Calculated properties

crystal	symmetry	system	theory	remark	magnetic moment [μB/atom]
VTaO4	F222, no. 22	-	vdW-DF-cx	-	0.32
ScCoRh	Imma, no. 74	-	PBE	doubtful	0.22
MgCuO3	R-3, no. 148	-	PBE+D3	-	0.20
CoC2N2S2	C2/m, no. 12	2D sheet, 2-layer slab	PBE	-	0.14
GeCo	Pm-3m, no. 221	-	PBE	-	0.43
CdCl2-type NiI2	R-3m	sheet, 2 layers	rev-vdW-DF2	not the ground state	0.67
VO2(R)	-	(100) facet, film thickness 6.9 Å	PBEsol	-	0.33
FeCoNi(100) surface	I4mm, no. 107	film thickness 3.7 Å	LDA	-	1.78
RhCo(11-20) surface	R-3m, no. 166	film thickness 6.6 Å	PBE	-	1.36
NiAu	R-3m	-	PBE	-	0.21
Mn2NiO3	P-3m1, no. 164	-	PBE	-	1.58
FeNiB2(010) surface	Pmc2_1, no. 26	film thickness 11.7 Å	PBEsol	-	0.20